Calculated properties

Within r²SCAN, an O atom (bonded to 2 In, 1 Ga and 1 Zn; 3.77 Å from the defect) at an O vacancy (charge +2; the missing O was bonded to 3 In; nearest metals In at 2.2 Å, In at 2.3 Å, In at 2.4 Å, Zn at 2.8 Å and Ga at 3.4 Å) in a-InGaZnO₄ (cooling rate 3 K/ps) (remark: such values missed their lab check; a learned potential made the glass; includes a lasting rearrangement of the glass) is found to have an electric quadrupole coupling constant C_Q of the O-17 nucleus of -2.84 MHz and an asymmetry parameter of the nuclear quadrupole interaction of 0.74.

A C atom (in C5H9N2, which has no bond to the surface; bonded to H and 2 N) of reacted 1,3-dimethylimidazol-2-ylidene (turned into C5H9N2 (with H from the slab, with no bond to the surface)) on hydroxylated α-cristobalite SiO₂(101) (single silanols, 4.9 OH/nm²) (coverage 0.61 per nm²) was studied in r2SCAN on r2SCAN+rVV10 geometries (remark: other products may be lower), where its ground-state partial charge on C from Bader analysis equals 1.00 e, its final-state Bader charge of C, including the core-hole charge equals -0.17 e and its core-hole-induced increase in the adsorbate's Bader electron count (overestimates CT) equals 0.10.